Nb2RhNiCu2Al2 (No. 115) by HSE06 → calculated band gap 0.0 eV
MgAg2SiS4 (No. 82) by EV93 → calculated band gap 2.4 eV
Mg2CdZnO4 (No. 115), +3% biaxial strain in the (001) plane, other dimensions held by SCAN → calculated band gap 1.7 eV
WRu (No. 65) by r²SCAN-L → calculated band gap 0.0 eV [measured: WRu (phase not stated): band gap = 0 eV (a metal, no gap)]
LT-ZrMo2O8, -1.6% biaxial strain in the (001) plane by B1WC → calculated band gap 4.6 eV
BaSWO6 (No. 143) by HSE06 → calculated band gap 4.6 eV
AgHBrI (No. 6) by HSE06 → calculated band gap 1.5 eV
WAlS4 (No. 12) by HSE06 → calculated band gap 0.6 eV
Sc6Al2CN (No. 225), +2.4% uniaxial strain along [111] by rev-vdW-DF2 → calculated band gap 0.0 eV
RbLaSeTe (No. 160) by PBEsol → calculated band gap 1.7 eV
ZrSnO4 (No. 12) by PBEsol → calculated band gap 3.3 eV
Li3Te2 (No. 99) by HSEsol+SOC → calculated band gap 0.0 eV